Calculations on CsAgS (P6₃/mmc, No. 194) with r²SCAN yield a V/N of 29.6 A^3/atom.

Calculations on Ta2NbRu (Fm-3m) with rev-vdW-DF2 yield a V/N of 16.6 A^3/atom.

Calculations on ordered AlAs₀.₆Sb₀.₄ (R3m, No. 160) with GGA-PBEsol (remark: doubtful) yield a static relative permittivity of 12.6.

Calculations on NiPtAl₂ (I4̄m2, No. 119) with MACE-MPA-0 (machine-learned potential) yield a V/N of 13.4 A^3/atom.

Calculations on VTi₂SiC₄ (P3m1, No. 156) (-1.5% [112̄0] uniaxial strain) with PET-OMat-S (machine-learned potential) yield a minimum optical phonon frequency ω_min at the Γ point (imaginary modes negative) of 91.02 cm⁻¹.

With SCAN, we obtain for Ti₂NiAu (P4mm, No. 99) ((100) biaxial strain, ε = -2.4%) a calculated E_gap of 0.00 eV.

Calculations on PdSn₂ (Fm3̄m, No. 225) (+1.5% [001] uniaxial strain) with PET-OMAD-S (machine-learned potential) yield a total energy per atom referenced to zero strain of 0.917 meV per atom and a uniaxial stress σ (positive in tension) of 0.873 GPa.

With HSE12, we obtain for CoAl₂ (P4/mmm, No. 123) an average DOS within approximately ±0.4 eV of the Fermi level of 0.221 states/eV per atom and a highest phonon frequency at q = 0 for the cell used in the calculation of 426.2 cm⁻¹.

With r²SCAN, we obtain for Li5PS (P4/mmm) a harmonic mean of the directional hole effective masses of 0.455 m_e.

Calculations on BaPdTe (F4̄3m, No. 216) with r²SCAN yield a mass per unit volume of 6.770 g/cc, an average distance from each atom to its closest neighbor of 3.093 Å, an a of 7.142 Å and a Ba-site bond length averaged over the 4 nearest neighbours of 3.093 Å.

Calculations on Nb6RuSn (Pm-3) with HSEsol yield a calculated E_gap of 0.00 eV.

Calculations on InAl₂P₃ (Imm2, No. 44) ((001) biaxial strain, ε = +2.4%) with SevenNet-0 (machine-learned potential) yield a total energy per atom referenced to zero strain of 8.514 meV per atom and an average in-plane stress (tensile positive) of 2.517 GPa.

Calculations on indium vanadate (InVO₄) (I4₁/a, No. 88) with r²SCAN+D3(BJ) yield an E_f of -2.26 eV atom⁻¹.

With HSE, we obtain for ordered Mg₀.₂Zn₀.₈Se₀.₆Te₀.₄ (Cm, No. 8) an E_f of -0.86 eV atom⁻¹.

Calculations on AlB₂N₃ (I4̄m2, No. 119) (P = 6 GPa) with GW (G₀W₀@HSE06) yield a calculated minimum vertical band gap of 5.623 eV.

With r²SCAN, we obtain for Au₂SbAsS₄ (P1, No. 1) (ε_biax = -3% in the (010) plane, all other strains zero) a calculated minimum vertical band gap of 1.616 eV.

With OFR2, we obtain for Zr4BN3 (Pm-3m) an average DOS within approximately ±0.2 eV of the Fermi level of 0.315 states/eV per atom.

With HSE, we obtain for LaMnGe (P4/nmm, No. 129) (remark: doubtful) a minimum optical phonon frequency ω_min at the Γ point (imaginary modes negative) of 94.11 cm⁻¹.

Calculations on Cu3Sc (I4/mmm) with GGA-PBEsol yield a V/N of 13.6 A^3/atom.

With rMS-RPBEl, we obtain for Ba2ScBiO6 (Fm-3m) (remark: doubtful) an electron effective mass of 0.54 m_e.

With HSE, we obtain for ordered K₁.₅Rb₀.₅SnAs₂ (Cm, No. 8) an E_f of -0.48 eV atom⁻¹.

With SevenNet-0 (machine-learned potential), we obtain for iron disilicide (FeSi₂) (P4₂/mnm, No. 136) an E_f of -0.13 eV atom⁻¹. Experimentally, FeSi2 (Cmce) has a formation enthalpy of -18.6 kcal/mol (298 K).

With r²SCAN+rVV10, we obtain for Rh₅Pb (P2/m, No. 10) an average DOS within approximately ±0.4 eV of the Fermi level of 1.211 states/eV per atom.

With r²SCAN+D3(BJ)-ATM, we obtain for Rb₃Tl₂InO₆ (C2/m, No. 12) (remark: doubtful) a harmonic mean of the directional hole effective masses of 1.648 m_e.

With DFT-LDA, we obtain for Ni₂In (Fd3̄m, No. 227) (at the lattice parameters of Cu₂In) a net spin moment of 0.00 Bohr magnetons per atom.

With WC, we obtain for ordered Cs₀.₅Rb₀.₂₅K₀.₂₅F (P2/m, No. 10) a calculated E_gap of 5.56 eV.

Calculations on Cd2PAt (I-42d) with HSE yield an E_f of -0.48 eV atom⁻¹.

With LAK, we obtain for Pd₂PtIn₃ (P3̄m1, No. 164) an E_f of -0.53 eV atom⁻¹.

Calculations on ordered Cs₀.₅K₀.₅GeF₃ (Pm, No. 6) with MGGAC (remark: doubtful) yield an electron effective mass of 2.59 m_e.

Calculations on ordered Ga₂Te₁.₅S₀.₅Se (Cm, No. 8) with HSE yield a V/N of 32.3 A^3/atom.

With GFN1-xTB (tight binding), we obtain for Ge₂Si (P3̄m1, No. 164) ((0001) biaxial strain, ε = -1.5%) a total energy per atom referenced to zero strain of 5.355 meV per atom and an average in-plane stress (tensile positive) of -2.505 GPa.

Calculations on In₄AlGaN₆ (Pm, No. 6) (+1% [100] uniaxial strain) with GFN1-xTB (tight binding) (remark: without LO-TO splitting) yield an ω_max(Γ) of 481 cm⁻¹.